Computed values

Compound; Space group; Case; Method; Remark; Result
paratellurite (TeO2); -; (101) slab, 12.2 Å thick film; r2SCAN; -; E_surf 0.37 J/m²
Al2GaIn3Mn6; Cm, no. 8; -; PBEsol; -; formation energy from the elements 0.06 eV/atom
Rh2MnZr; P4/mmm, no. 123; neutral Rh-on-Mn antisite, 32-atom host supercell; PBEsol; "not the ground state; doubtful: the result may have an error that comes from the set-up or the analysis"; maximum local spin moment 3.817 μB
Nb2Sb12Te21; P1, no. 1; two dopants in close proximity; HSE06; -; "net spin magnetisation per cell 2 μB; maximum local spin moment 1.029 μB"